DFT results

With PBEsol, we obtain for Pb2ZnO3 [Immm] an enthalpy of formation of -1.15 eV per atom.
With r2SCAN, we obtain for ordered W0.75Mo0.25Se1.5Te0.5 [Pm] (remark: doubtful: it includes the strain energy of another functional's geometry) an enthalpy of formation of -0.51 eV per atom.
With LDA, we obtain for CoPbH3 [Cmcm] an enthalpy of formation of 0.07 eV per atom.
Calculations on Rb2CuBiF6 [P4/mmm] with PBE+D3 (remark: doubtful: it includes the strain energy of another functional's geometry) yield an enthalpy of formation of -2.26 eV per atom.
With PET-OMAD-S (machine-learned potential), we obtain for AuZr2 [I4/mmm] an enthalpy of formation of -0.43 eV per atom.
Calculations on Ba2PbWO6 [I4/m] with LDA (remark: doubtful: it includes the strain energy of another functional's geometry) yield an enthalpy of formation of -2.64 eV per atom.
Calculations on β-quartz SiO2 with PBE yield an enthalpy of formation of -2.76 eV per atom. As measured, SiO2 (phase not stated) has a formation enthalpy of -911 kJ/mol (298 K, crystalline).
Calculations on ordered Cd0.25Hg0.75I2 [P-42m] with r2SCAN+D3(BJ) (remark: doubtful: it includes the strain energy of another functional's geometry) yield an enthalpy of formation of -0.67 eV per atom.
With LDA, we obtain for Ni2Si [Fm-3m] an enthalpy of formation of -0.45 eV per atom. In experiments on Ni2Si (anti-PbCl2 type, low-temperature form, Pnma), the formation enthalpy is -132 kJ/mol (298 K).
With PBEsol, we obtain for In10GaPb [C2] (remark: doubtful: it includes the strain energy of another functional's geometry) an enthalpy of formation of 0.04 eV per atom.
Calculations on Cs4As3Cl3 [Cm] with LAK (remark: doubtful: it includes the strain energy of another functional's geometry) yield an enthalpy of formation of -1.30 eV per atom.
With PBE, we obtain for Ni3VCrSb4 [P63/mmc] an enthalpy of formation of -0.12 eV per atom.
With LDA, we obtain for Ti4CoIr3Sb4 [P-43m] an enthalpy of formation of -0.79 eV per atom.
With LDA, we obtain for GeSi4C [P3m1] (remark: doubtful: it includes the strain energy of another functional's geometry) an enthalpy of formation of 0.32 eV per atom.
Calculations on ordered In0.5Ga0.5S0.25Se0.75 [P3m1] with LDA (remark: doubtful: it includes the strain energy of another functional's geometry) yield an enthalpy of formation of -0.52 eV per atom.
With PBE, we obtain for K3Cl2I [P-6m2] an enthalpy of formation of -1.80 eV per atom.
With LAK, we obtain for Pb2ZrTiO6 [Pmm2] (remark: doubtful: it includes the strain energy of another functional's geometry) an enthalpy of formation of -2.75 eV per atom.
Calculations on Pb4C3Ge [P3m1] with rev-vdW-DF2 yield an enthalpy of formation of 1.26 eV per atom.
With PBEsol, we obtain for Ir2Ag2AlAs [P4mm] an enthalpy of formation of -0.16 eV per atom.
With PBE+U, we obtain for Ag3MnAs2O8 [C2/c] an enthalpy of formation of -1.31 eV per atom.
Calculations on chalcopyrite MgSnAs2 [I-42d] with PBEsol yield an enthalpy of formation of -0.27 eV per atom.
With PBE, we obtain for ReMoTe4 [P-6m2] (remark: doubtful: it includes the strain energy of another functional's geometry) an enthalpy of formation of 0.01 eV per atom.
Calculations on spinel FeCo2S4 with RPBE yield an enthalpy of formation of -0.36 eV per atom.
With PET-MAD-S 1.6 (machine-learned potential), we obtain for SnGe2C3 [Cm] an enthalpy of formation of 0.53 eV per atom.
With PBE, we obtain for ordered Al0.5InGa0.5O3 [R3] an enthalpy of formation of -1.89 eV per atom.
Calculations on In5AlP6 [Pm] with PBE yield an enthalpy of formation of -0.29 eV per atom.
With PBE, we obtain for AgBi2 [R-3m] an enthalpy of formation of 0.13 eV per atom.
Calculations on RhNi2 [P-3m1] with PBEsol yield an enthalpy of formation of 0.07 eV per atom.
With PBE+U, we obtain for CoInFeO4 [Imma] an enthalpy of formation of -1.67 eV per atom.
With SevenNet-l3i5 (machine-learned potential), we obtain for MgCdZnSe3 [P3m1] an enthalpy of formation of -0.85 eV per atom.
Calculations on Cd2SSe [P4/mmm] (started as P4/mmm) with TPSS yield an enthalpy of formation of -0.51 eV per atom.
With PET-OMAD-S (machine-learned potential), we obtain for Ti2TaRu3 [P4/mmm] an enthalpy of formation of -0.61 eV per atom.